First-principles data

CsRbH2Te2 (P21/m, no. 11), 2/2 SL
functional: HSE06
calculated band gap: 3.3 eV